Simulation summary

iron indium sulfide(101) [I-42m, No. 121], 4.9 Å film; r²SCAN; maximum local spin moment 3.307 Bohr magnetons